Simulation summary

r2SCAN gives a Ga atom (neighbours O at 1.84, 1.89 and 1.90 Å; H at 1.55 Å; nearest metal Ga at 2.90 Å; 1.55 Å from the defect) at an O vacancy holding one H (charge +1; as H on metal; the missing O was bonded to 3 Ga; nearest metals Ga at 1.9 Å, Ga at 2.4 Å, Ga at 2.8 Å, Zn at 2.9 Å and Zn at 3.4 Å) in amorphous gallium zinc oxide with an atomic Ga:Zn ratio of 1:1 (remark: not checked against measurements; a learned potential made the glass; without the cell's charged background, about 0.2 eV higher per unit of positive charge; with the core hole its sign may differ) an initial-state Ga 1s binding-energy shift (relative to its element's mean in the defect-free film) of -0.05 eV and an initial-state Ga 1s binding-energy shift (relative to the same atom without the defect) of -0.28 eV.
r2SCAN predicts that a Ga atom (bonded to 4 O; 3.51 Å from the defect) at an O vacancy with one H 2.5 Å away (charge -1; as H on metal; the missing O was bonded to 4 In; the metals nearest to the vacant site are In at 1.9 Å, In at 2.0 Å, In at 2.5 Å, In at 2.7 Å and Ga at 3.6 Å) in amorphous InGaZnO4 of low density (5.53 g/cm³) (remark: not checked against measurements; a learned potential made the glass; metals trap two of the electrons, and in HSE06 such forms are almost never as stable as charge +1; includes a lasting rearrangement of the glass; without the cell's charged background, about 0.2 eV higher per unit of positive charge; with the core hole its sign may differ) has an initial-state Ga 1s binding-energy shift (relative to its element's mean in the defect-free film) of -0.17 eV and an initial-state Ga 1s binding-energy shift (relative to the same atom without the defect) of -0.02 eV.
r2SCAN predicts that a Ga atom (bonded to 5 O; 3.84 Å from the defect) at interstitial H (charge -1; as H on metal; nearest metals Ga at 1.6 Å, Ga at 1.6 Å, Ga at 2.5 Å, Ga at 3.1 Å and Ga at 3.3 Å) in amorphous In-Ga-Zn oxide (In:Ga:Zn = 1:4:1) (remark: not checked against measurements; a learned potential made the glass; usually not the lowest form at this charge; includes a lasting rearrangement of the glass; without the cell's charged background, about 0.2 eV higher per unit of positive charge; with the core hole its sign may differ) has an initial-state Ga 1s binding-energy shift (relative to its element's mean in the defect-free film) of 0.00 eV and an initial-state Ga 1s binding-energy shift (relative to the same atom without the defect) of 0.03 eV.
r2SCAN gives a Ga atom (bonded to 4 O; 3.52 Å from the defect) at an O vacancy holding one H (charge +1; as H on metal; the missing O was bonded to 3 In; nearest metals In at 2.1 Å, In at 2.3 Å, In at 2.5 Å, Zn at 3.4 Å and In at 3.5 Å) in amorphous mixed oxide of indium, gallium and zinc in the atomic proportions 5:1:6 (remark: not checked against measurements; a learned potential made the glass; without the cell's charged background, about 0.2 eV higher per unit of positive charge; with the core hole its sign may differ) an initial-state Ga 1s binding-energy shift (relative to its element's mean in the defect-free film) of 0.32 eV and an initial-state Ga 1s binding-energy shift (relative to the same atom without the defect) of 0.07 eV.